Simulation summary

crystal & space group & case & functional & remark & result \\
\hline
GaIn$_2$SbAs$_2$ & P3m1, no. 156 & neutral Sb vacancy (VSb) (next to 3 Ga and 1 In), 36 atoms per supercell & PBE & doubtful & net spin magnetisation per cell 1 μ_B \\
ordered GaTe$_{0.25}$Se$_{0.5}$S$_{0.25}$ & P3m1, no. 156 & neutral antisite Ga on the Se sublattice (GaSe) (site 1 of 2), 32 atoms per supercell & PBE+D3(BJ) & doubtful: the moment doesn't fit the electron count, so bands are partly filled on this k-mesh & net spin magnetisation per cell 0.778 μ_B; largest on-site spin moment 0.111 μ_B \\
HfMgO$_3$ & R3c, no. 161 & neutral Hf vacancy (VHf), 40 atoms per supercell & PBEsol & - & net spin magnetisation per cell 4 μ_B; largest on-site spin moment 0.547 μ_B \\
GeSi3O8 & Cmmm & Ag substituting for Si (site 1 of 2), 1 in 6 & r²SCAN & doubtful & net spin magnetisation per cell 0.500 μ_B; largest on-site spin moment 0.199 μ_B \\
ordered In$_{0.5}$Ga$_{0.5}$N & P-4m2, no. 115 & neutral In vacancy (VIn), 32 atoms per supercell & HSE06@PBE & - & net spin magnetisation per cell 2.999 μ_B; largest on-site spin moment 0.227 μ_B \\
Hg$_3$AsSe$_4$I & P6$_3$mc, no. 186 & P at the Se position (PSe) (next to 1 As and 2 Hg), site fraction 1/16 & PBE+D3(BJ) & - & net spin magnetisation per cell 1 μ_B; largest on-site spin moment 0.148 μ_B \\
rutile-type CoF$_2$ & - & Cu at the Co position (CuCo), (001)-oriented, in-plane biaxial strain of -1.6%, 1 of 8 sites doped & PBEsol & - & net spin magnetisation per cell 22 μ_B; largest on-site spin moment 2.596 μ_B \\
Al6PAs3Sb2 & Pmm2 & neutral Al vacancy (site 1 of 6), 24-atom cell & HSE06 & doubtful & net spin magnetisation per cell 0.500 μ_B; largest on-site spin moment 0.078 μ_B \\
NbAlO$_4$ & Pbcn, no. 60 & Zn at the Al position (ZnAl), site fraction 1/8 & PBEsol & - & net spin magnetisation per cell 0.998 μ_B; largest on-site spin moment 0.073 μ_B \\
Ba$_2$OS & R-3m, no. 166 & neutral Ba vacancy (VBa), 28 atoms per supercell & PBEsol & - & net spin magnetisation per cell 1.964 μ_B; largest on-site spin moment 0.183 μ_B \\
ordered Zr$_{0.5}$Ti$_{0.5}$S$_2$ & P-3m1, no. 164 & vanadium at the Ti position, site fraction 1/4 & HSE06 & - & net spin magnetisation per cell 1 μ_B; largest on-site spin moment 1.337 μ_B \\
ordered Sn$_{0.5}$Si$_{2.5}$N$_4$ & Pm, no. 6 & O at the N position (ON) (site 4 of 8), 4.17% O doping & PBEsol & - & net spin magnetisation per cell 1 μ_B; largest on-site spin moment 0.242 μ_B \\
perovskite MgKF$_3$ & - & neutral K vacancy (VK), 40 atoms per supercell & AM05 & doubtful & net spin magnetisation per cell 0.012 μ_B; largest on-site spin moment 0.001 μ_B \\
chalcopyrite InLiTe$_2$ & I-42d, no. 122 & Sn at the In position (SnIn), site fraction 1/8 & PBEsol & doubtful & net spin magnetisation per cell 0.090 μ_B; largest on-site spin moment 0.014 μ_B \\
cubic ThO$_2$ & - & F at the O position (FO), site fraction 1/16 & PBEsol & - & net spin magnetisation per cell 1 μ_B; largest on-site spin moment 0.041 μ_B \\
CdZnSn2O6 & R3 & neutral Sn vacancy (site 1 of 2), 40-atom cell & PBE & - & net spin magnetisation per cell 4.001 μ_B; largest on-site spin moment 0.431 μ_B \\